{"formula": "amorphous Al₂O₃ surface at a coverage of 7.2 OH per nm²", "case": "C atom (bonded to 3 H and S) of intact adsorbed MeSH, coverage 0.90 per nm²", "xc": "PBEsol ΔSCF on r2SCAN+rVV10 geometries", "remark": "its lab check passed, but had no case like this; one small patch, and a learned potential made the glass; the surface is metastable, as it has a lower form", "core-level C 1s binding energy (from the vacuum level of the adsorbate-free surface, calibrated to one measured line) [eV]": 291.00}
{"formula": "bare (0001)-oriented ruthenium surface", "case": "C atom (in C9H15Pt; bonded to H, 2 C and Pt, and to Ru of the surface; C-C 1.46 to 1.48 Å, C-Pt 2.42 Å, C-surface Ru 2.24 Å; one of 2 alike) of the adsorbed product of the step Pt(MeCp)Me3 → C9H15Pt* + H* (Pt(MeCp)Me3 dissociates at a C-H bond of the ring's methyl), coverage 0.99 per nm²", "xc": "RPBE ΔSCF on r2SCAN+rVV10 geometries", "remark": "its lab check passed, but had no case like this; the product may have lower forms", "core-level C 1s binding energy (from the Fermi level, calibrated to one measured line) [eV]": 284.67}
{"formula": "β-Si3N4(0001) with 6.0 OH and 6.0 NH per nm²", "case": "C atom (in C6H18HfN3; bonded to 3 H and N; one of 6 alike) of the adsorbed product of the step O-H* + Hf(NMe2)4 → O-Hf(NMe2)3* + HNMe2, coverage 0.67 per nm²", "xc": "HSE06 ΔSCF on r2SCAN+rVV10 geometries", "remark": "its lab check passed, but had no case like this; the surface is metastable, as it has a lower form; the product may have lower forms", "core-level C 1s binding energy (from the vacuum level of the adsorbate-free surface, calibrated to one measured line) [eV]": 291.07}
{"formula": "(101)-oriented α-cristobalite SiO₂ with 4.9 × 10¹⁴ surface Si-CH₃ groups/cm²", "case": "C atom (in C4F6; bonded to 2 F and C, and to C of the surface) of reacted hexafluorobutadiene (turned into C5H3F6 (with CH3 from the slab, on Si)), coverage 0.61 per nm²", "xc": "r2SCAN ΔSCF on r2SCAN+rVV10 geometries", "remark": "its lab check passed, but had no case like this; other products may be lower", "core-level C 1s binding energy (from the vacuum level of the adsorbate-free surface, calibrated to one measured line) [eV]": 294.76}
{"formula": "bare (110)-oriented molybdenum surface", "case": "C atom (in C8H10O2Ru; bonded to 2 H, C and Ru; one of 2 alike) of reacted tricarbonyl(2,3-dimethylbutadiene)ruthenium (split into C8H10O2Ru (on Mo) and CO (on Mo)), coverage 0.89 per nm²", "xc": "RPBE ΔSCF on r2SCAN+rVV10 geometries", "remark": "its lab check passed, but had no case like this; other products may be lower", "core-level C 1s binding energy (from the Fermi level, calibrated to one measured line) [eV]": 283.72}
{"formula": "bare monoclinic ZrO2(-111)", "case": "C atom (bonded to H, 2 C and Hf; one of 5 alike) of intact adsorbed HfCp(NMe2)3, coverage 0.75 per nm²", "xc": "HSE06 ΔSCF on r2SCAN+rVV10 geometries", "remark": "its lab check passed, but had no case like this", "core-level C 1s binding energy (from the vacuum level of the adsorbate-free surface, calibrated to one measured line) [eV]": 289.59}
{"formula": "gaseous triethoxoantimony (Sb(OEt)3)", "case": "C atom (bonded to 2 H, O and C; one of 3 alike), isolated molecule", "xc": "RPBE ΔSCF on r2SCAN+rVV10 geometries", "remark": "its lab check passed, but lacked some of these elements", "core-level C 1s binding energy (from the vacuum level, calibrated to one measured line) [eV]": 291.65, "core-level C 1s binding-energy shift (relative to C bonded to 4 H in gaseous CH4) [eV]": 0.81}
{"formula": "hydroxyl-covered monoclinic HfO₂(1̄11) with OH densities of 2.3 nm⁻² (terminal) and 2.3 nm⁻² (bridging)", "case": "C atom (bonded to H, N and 2 C; one of 2 alike) of intact adsorbed SiH3(NiPr2), coverage 0.76 per nm²", "xc": "r2SCAN ΔSCF on r2SCAN+rVV10 geometries", "remark": "its lab check passed, but had no case like this", "core-level C 1s binding energy (from the vacuum level of the adsorbate-free surface, calibrated to one measured line) [eV]": 290.54}